Computed values

HSE06-D3(BJ)//r²SCAN+rVV10 predicts that the reaction O-GaMe2* + H2O2 → O-GaMe(OMe)* + H2O (oxidant's insertion; following O-H* + GaMe3 → O-GaMe2* + CH4; the grafted Ga is bonded to one O and one OH of the surface) on β-phase Ga₂O₃(010) surface after hydroxylation, with areal densities of 5.8 nm⁻² for terminal OH and 5.8 nm⁻² for bridging OH (surface supercell of 1.37 nm²) (remark: not checked against measurements) has an activation barrier (from the adsorbed state) of 1.46 eV, a transition-state energy (relative to the separated reactants) of 0.58 eV and a reverse barrier (from the adsorbed products) of 5.27 eV.
HSE06-D3(BJ)//r²SCAN+rVV10 with a CCSD(T) cluster correction predicts that the etch step (*O)3Si(OSi(CH3)3) + H2O(g) → (*O)2Si(OH)(OSi(CH3)3) + *OH (H2O breaking the Si-O back bond) on trimethylsilylated amorphous SiO₂ (2.1 OSi(CH3)3 nm⁻², 2.1 OH nm⁻²) (Si site with initial Si-O bond lengths of 1.59, 1.61, 1.65 and 1.65 Å, cleavage of the 1.65 Å bond, 1.45 nm² surface cell) (remark: r2SCAN+rVV10 missed its lab check on barriers; one patch of a glass that a learned potential made; one site of one small amorphous model) has an activation barrier (from the adsorbed state) of 1.33 eV, a transition-state energy (relative to the separated reactants) of 1.02 eV and a reverse barrier of 2.00 eV.